Calculated properties

When Eu2MgZnAl6 (C222) ((100) plane strained biaxially by +3%) is calculated with HSE06, the spin polarization near EF is -1.03 %, the highest spin moment of any atom is 6.991 μB, the energy relative to the unstrained structure is 15.59 meV atom⁻¹ and the average of the two in-plane principal stresses (tension taken as positive) is 3.591 GPa. We ran r2SCAN on FeCo3Al2 (P4/mmm) (remark: doubtful) and found that its spin polarization near EF is 10.46 %. When Bi2FeScO6 (P4/mmm) is calculated with LDA, the spin polarization near EF is -81.68 %. When CoPtNi2 (I-4m2) is calculated with r2SCAN, the spin polarization near EF is -71.31 % and the highest spin moment of any atom is 2.057 μB. We ran BEEF-vdW on La3CeCu2O8 (Amm2) (at 2 GPa) and found that its spin polarization near EF is 20.33 % and its highest spin moment of any atom is 0.185 μB. When Co3Si2 (P4/mmm) is calculated with r2SCAN (remark: doubtful), the spin polarization near EF is -27.23 %. We ran PBEsol on LaIrCoO6 (P312) (under an applied pressure of 4 GPa) and found that its spin polarization near EF is 8.05 % and its highest spin moment of any atom is 0.746 μB. When Mn3N (P6322) ((10-10) plane strained biaxially by +1.6%) is calculated with r2SCAN (remark: doubtful), the spin polarization near EF is -1.58 %. We ran HSE06 on KNp2Te6 (Immm) ((001) plane strained biaxially by +1%) (remark: doubtful: the k-points may have missed a band edge, or a crossing of bands) and found that its spin polarization near EF is 67.63 % and its highest spin moment of any atom is 3.580 μB. In the lab, Mn3Si (DO3, Fm-3m) shows an ordered moment of 1.7 μB (for Mn, B site, neutron diffraction). When Mn3Si (Pm-3n) is calculated with OFR2, the spin polarization near EF is 43.76 % and the highest spin moment of any atom is 0.785 μB. When Mg4MnPd5 (P4/mmm) is calculated with HSE06 (remark: not the ground state), the spin polarization near EF is 1.25 % and the highest spin moment of any atom is 4.494 μB. We ran PBEsol on AgTlVF6 (F-43m) ((111) plane strained biaxially by -4.5%) and found that its spin polarization near EF is 100 %, its highest spin moment of any atom is 0.967 μB, its energy relative to the unstrained structure is 5.699 meV atom⁻¹ and its average of the two in-plane principal stresses (tension taken as positive) is -1.112 GPa. When Mn4AgC2As (P-6m2) is calculated with r2SCAN, the spin polarization near EF is -15.09 %, the Hill shear modulus is 64.19 GPa, the Young's modulus (Voigt–Reuss–Hill average) is 164.0 GPa, the elastic stiffness coefficient c11 is 251.9 GPa, the elastic stiffness coefficient c12 is 106.2 GPa and the elastic stiffness coefficient c13 is 70.33 GPa. When Mn2Ni3 (R-3m) ((10-10) plane strained biaxially by -2.4%) is calculated with r2SCAN, the spin polarization near EF is -38.11 %. We ran r2SCAN on RbTiBr3 (P63/mmc) ((11-20) plane strained biaxially by -2.4%) (remark: doubtful) and found that its spin polarization near EF is 78.04 %. We ran r2SCAN on BaIrGeO6 (P312) (+1% biaxial strain in the (0001) plane) and found that its spin polarization near EF is 78.12 %, its highest spin moment of any atom is 1.529 μB, its energy relative to the unstrained structure is 2.174 meV atom⁻¹ and its average of the two in-plane principal stresses (tension taken as positive) is 2.561 GPa.